Q: What does PET-OMat-S (machine-learned potential) give for Hf4SbAs3Bi4 (I4mm, tetragonal)?
A: The max. Γ phonon freq. (computed cell) is 184.0 cm⁻¹.

Q: What does MACE-MPA-0 (machine-learned potential) give for Ta2NbAu6Ga3 intermetallic (Cmmm, orthorhombic)?
A: The max. Γ phonon freq. (computed cell) is 162.4 cm⁻¹.

Q: What does DFT (PBEsol) give for copper aluminium disulphide (P3m1, trigonal)?
A: The max. Γ phonon freq. (computed cell) is 512.8 cm⁻¹.

Q: What does DFT (PBEsol) give for Mg2SnGeO6 (C2/m, monoclinic)?
A: The max. Γ phonon freq. (computed cell) is 688.6 cm⁻¹.

Task: estimate the r2SCAN meta-GGA result for KNa5H4F2 (Cm, monoclinic).
Answer: max. Γ phonon freq. (computed cell) 958.9 cm⁻¹ and excess enthalpy over a mechanical mixture of P-3m1 K3H2F and P-3m1 Na3H2F 25.52 meV atom⁻¹

Task: estimate the r2SCAN meta-GGA result for the titanium vanadium oxide TiVO3 (R3c, rhombohedral) (remark: not the ground state).
Answer: max. Γ phonon freq. (computed cell) 605.3 cm⁻¹, largest atomic spin magnetic moment 2.039 μB and excess enthalpy over a mechanical mixture of R-3c V2O3 and R-3c Ti2O3 -57.43 meV atom⁻¹

Q: What does MACE-MPA-0 (machine-learned potential) give for the lithium iron fluoride LiFeF4 (Cmmm, orthorhombic) (+1.6% [100] uniaxial strain)?
A: The max. Γ phonon freq. (computed cell) is 476.2 cm⁻¹, the strain energy per atom is 1.413 meV atom⁻¹ and the uniaxial stress σ (positive in tension) is 2.280 GPa.

Q: What does DFT (PBEsol) give for anatase-type tin(IV) oxide?
A: The max. Γ phonon freq. (computed cell) is 724.1 cm⁻¹.

Task: estimate the r²SCAN+D3(BJ) result for Zr4Se7S (Cm, monoclinic).
Answer: max. Γ phonon freq. (computed cell) 305.3 cm⁻¹ and excess enthalpy over a mechanical mixture of P63mc ZrS2 and P63mc ZrSe2 1.118 meV atom⁻¹

Q: What does HSE06 hybrid DFT give for the lithium rhodium oxide Li3RhO4 (Cmmm, orthorhombic) (+2% equibiaxial strain in (010), other strain components zero)?
A: The max. Γ phonon freq. (computed cell) is 710.7 cm⁻¹, the largest atomic spin magnetic moment is 0.992 μB, the strain energy per atom is 4.806 meV atom⁻¹ and the ⟨σ_∥⟩ (tension positive) is 4.183 GPa.

Task: estimate the HSE06 hybrid DFT result for Sr2MnCdO2Se2 (Cm).
Answer: max. Γ phonon freq. (computed cell) 592.5 cm⁻¹ and largest atomic spin magnetic moment 4.035 μB

Task: estimate the r2SCAN meta-GGA result for NiAs-type MgO (P63/mmc).
Answer: max. Γ phonon freq. (computed cell) 654.2 cm⁻¹

Q: What does HSE06 hybrid DFT give for ZnTlAlSeS2Te (P1, triclinic)?
A: The max. Γ phonon freq. (computed cell) is 426.6 cm⁻¹ and the excess enthalpy over a mechanical mixture of P1 ZnTlAlSe3Te and P1 ZnTlAlS3Te is -0.431 meV atom⁻¹.

Task: estimate the SevenNet-0 (machine-learned potential) result for La4Zn (I4/mmm).
Answer: max. Γ phonon freq. (computed cell) 94.40 cm⁻¹

Q: What does r2SCAN meta-GGA give for indium digermanate (P21/c, monoclinic)?
A: The max. Γ phonon freq. (computed cell) is 1059 cm⁻¹.

Task: estimate the r2SCAN meta-GGA result for Ba2CaSrTaNbO9 (P3m1, trigonal).
Answer: max. Γ phonon freq. (computed cell) 852.2 cm⁻¹

Q: What does HSE06 hybrid DFT give for Cd4Zn2Se2Te3S (P1, triclinic)?
A: The max. Γ phonon freq. (computed cell) is 274.5 cm⁻¹ and the excess enthalpy over a mechanical mixture of Cmc21 Cd2ZnSeTe2 and Cmc21 Cd2ZnSeS2 is 10.71 meV atom⁻¹.

Q: What does r2SCAN meta-GGA give for antifluorite dilithium telluride?
A: The max. Γ phonon freq. (computed cell) is 400.0 cm⁻¹.

Task: estimate the r²SCAN+D3(BJ) result for CsKNaH2F (I4mm).
Answer: max. Γ phonon freq. (computed cell) 968.4 cm⁻¹

Q: What does DFT-LDA give for the lanthanum yttrium vanadium oxide LaYV2O8 (I-4m2, tetragonal)?
A: The max. Γ phonon freq. (computed cell) is 897.0 cm⁻¹ and the excess enthalpy over a mechanical mixture of I41/amd YVO4 and I41/amd LaVO4 is 18.69 meV atom⁻¹.

Task: estimate the HSE06 hybrid DFT result for NiO (R-3m) (-2.25% uniaxial strain along [11-20]).
Answer: max. Γ phonon freq. (computed cell) 562.0 cm⁻¹, largest atomic spin magnetic moment 1.697 μB, strain energy per atom 4.003 meV atom⁻¹ and uniaxial stress σ (positive in tension) -6.178 GPa
Measurements on unstrained NiO (rhombohedral, R-3m) find an ordered moment of 2 μB (for Ni, neutron diffraction).

Q: What does MACE-MPA-0 (machine-learned potential) give for Zr2Co intermetallic (I4/mcm, tetragonal)?
A: The max. Γ phonon freq. (computed cell) is 178.3 cm⁻¹.

Q: What does DFT (PBEsol) give for NiCu2 intermetallic (Cmcm, orthorhombic) (constrained to the TiCu2 lattice)?
A: The max. Γ phonon freq. (computed cell) is 178.3 cm⁻¹.

Task: estimate the WC result for ZrTiAg2In2 (P-4m2).
Answer: max. Γ phonon freq. (computed cell) 221.0 cm⁻¹ and excess enthalpy over a mechanical mixture of F-43m ZrAgIn and F-43m TiAgIn 9.236 meV atom⁻¹

Q: What does PET-OMat-S (machine-learned potential) give for the zinc cadmium oxide ZnCdO2 (P-6m2, hexagonal)?
A: The max. Γ phonon freq. (computed cell) is 526.0 cm⁻¹.

Q: What does HSE06+D3 give for IrSeF (R3m, rhombohedral)?
A: The max. Γ phonon freq. (computed cell) is 336.5 cm⁻¹.

Q: What does DFT (PBEsol) give for strontium zirconium trioxide (P63/mmc, hexagonal)?
A: The max. Γ phonon freq. (computed cell) is 871.3 cm⁻¹.

Q: What does HSE06+D3(BJ) give for InGaTe2I2 (P1, triclinic)?
A: The max. Γ phonon freq. (computed cell) is 247.9 cm⁻¹ and the excess enthalpy over a mechanical mixture of C2/m InTeI and C2/m GaTeI is 9.634 meV atom⁻¹.

Q: What does MACE-MPA-0 (machine-learned potential) give for calcium zinc oxysulfide (P3m1, trigonal)?
A: The max. Γ phonon freq. (computed cell) is 498.9 cm⁻¹.

Q: What does DFT (PBEsol) give for Si6C3SnGe2 (Fmm2, orthorhombic) (remark: doubtful: differences from other cells or methods may come from unequal k-meshes, smearings or other settings)?
A: The max. Γ phonon freq. (computed cell) is 696.7 cm⁻¹.

Q: What does DFT (PBEsol) give for Zn2SSe (I-42d)?
A: The max. Γ phonon freq. (computed cell) is 314.0 cm⁻¹.

Task: estimate the DFT (PBEsol) result for In2TeSe (Ima2).
Answer: max. Γ phonon freq. (computed cell) 212.3 cm⁻¹